Calculated properties

When Nb2Si3C5 (Imm2, No. 44) is calculated with PBEsol, the average volume per atom is 11.8 A^3/atom.